DFT results

formula; space group; case; method; remark; result; measured
CuAu-ordered InAlAs2; P-4m2; neutral aluminum antisite on the indium site, 32-atom cell; PBEsol; -; "average outward relaxation of the first-neighbor shell around the defect -0.136 angstrom; largest displacement of a host atom 0.136 angstrom"; -
La2BiGaBr3; P4/mmm; -; r2SCAN; -; electronic density of states near the Fermi level (within about 0.4 eV) 0.479 states/eV per atom; -
Pd2TeSe3; P21; sheet, 2 layers; rev-vdW-DF2; doubtful; ionization potential (IP) 4.97 eV; -
MgLaGa; P31m; tin atom occupying a magnesium lattice site, 1 in 9; PBEsol; -; electronic density of states near the Fermi level (within about 0.4 eV) 0.612 states/eV per atom; -
Ga3PAsSb; Cm; (0 1 0) surface plane, 6.2 Å film; PET-MAD-S 1.6 (machine-learned potential); -; surface energy σ 0.68 J/m2; -
Fe2CoNi; P4/mmm; (1 1 0) surface plane, 4.0 Å film; PBE; -; "electronic density of states near the Fermi level (within about 0.2 eV) 0.684 states/eV per atom; degree of spin polarisation around EF -56.49 %; largest on-site spin moment 2.904 μB"; -
NiCuAl; Imm2; (100) surface, 5.5 Å film; PBE; -; "average nearest-neighbor distance 2.441 angstrom; film thickness t from the outermost nuclear positions 4.068 angstrom; separation of the closest pair of atoms 2.406 angstrom"; -
Si3N4 (trisilicon tetranitride); -; thin film exposing the (0001) face, about 7 Å thick; HSE06@PBE; -; electron affinity χ 3.41 eV; -
Nb (columbium); Im-3m; (1 1 1) surface plane, 5.6 Å film; PBE; doubtful: it includes the strain energy of another functional's geometry; surface energy σ 2.39 J/m2; Nb (Im-3m): mean surface energy 2.21 J/m² (at melting point, in vacuum, zero creep)
PbHgSe2; R3m; -; rev-vdW-DF2; -; direction-averaged hole mass mh (harmonic mean) 0.848 m_e; -
beta-GaAlO3; -; (1 0 0) surface plane, 17.7 Å film; LDA; -; electron affinity χ 4.42 eV; -
PbS (lead monosulfide); -; thin film exposing the (110) face, about 8 Å thick, with Ge for the outermost Pb; rev-vdW-DF2; -; ionization potential (IP) 5.51 eV; -